DFT results

stillwellite-(Ce) (CeSiBO5) / r2SCAN+U / compression modulus 156 GPa
Mg2K2AsP (space group P4/nmm) / DFT-HSE06 / calculated VBM–CBM gap 2.27 eV
SmIr (space group Pm-3m) / DFT-PBE / ΔEf -0.62 eV atom⁻¹
Co2NiPd (space group P4/nmm), j: 0.45, double counting: fixed, kelvin: 600 / PBEsol+DMFT at 600 K with J = 0.45 eV and a fixed double counting / magnetic-ion character at the poorer band edge in DMFT, set to 0 if gapless or if a wide band determines the gap 0.0 %
orthorhombic CaCl2 (space group Pnnm) / r2SCAN+rVV10 / mass per unit volume 2.25 g cm⁻³ / energy relative to competing phases 10 meV atom⁻¹ / cohesive energy (E_coh) 4.41 eV atom⁻¹; vs observed: density = 2.22 g/cm³ (hydrophilite, synthetic), cohesive energy = 4.17 eV per atom (heats of formation)
MgCuNaTe2 (space group R3m) / DFT-HSE06 / calculated VBM–CBM gap 1.75 eV
Os2LaAs2 (space group I4/mmm) / DFT-r2SCAN / volume 19.4 Å³ per atom
RuNdSi (space group P4/nmm) / DFT-PBE / mass per unit volume 7.29 g cm⁻³ / energy relative to competing phases -35 meV atom⁻¹ / D(EF) 0.70 per eV per atom
NiBa2TeO6 (space group R-3m) / DFT-PBE / largest atomic magnetic moment 1.46 Bohr magnetons / volume magnetization μ0M 0.00 T / E(lowest non-FM order) − E(FM) -50 meV per magnetic atom
lithium osmate (LiOsO3) (space group R-3) / DFT-r2SCAN / mass per unit volume 7.53 g cm⁻³ / energy relative to competing phases 67 meV atom⁻¹ / cohesive energy (E_coh) 5.09 eV atom⁻¹
SnKAs (space group P63mc) / the RPA on formation and cohesion (on PBEsol's orbitals) / RPA atomization energy per atom 2.72 eV atom⁻¹
NbAcO4 (space group Cmc21) / DFT-HSE06 / calculated minimum vertical gap between the valence and conduction bands 4.32 eV
Co4CaSrAs4 (space group Cmmm) / DFT-HSE06 / calculated VBM–CBM gap 0.00 eV
Mn5SiB2 (space group I4/mcm) / DFT-PBE / mass per unit volume 6.79 g cm⁻³ / energy relative to competing phases 12 meV atom⁻¹ / cohesive energy (E_coh) 4.97 eV atom⁻¹ / D(EF) 0.90 per eV per atom
ScY2B4N (space group P63/mmc) / DFT-r2SCAN / direction-averaged CLTE at 300 K (full QHA with r2SCAN) 7.1 10⁻⁶/K / fraction of the positive contribution to thermal expansion canceled by modes with negative Grüneisen parameters at 300 K (r2SCAN) 0.0 %
Ge3Mo4S11 (space group P3) / r2SCAN+rVV10 / net spin moment 0.00 Bohr magnetons per atom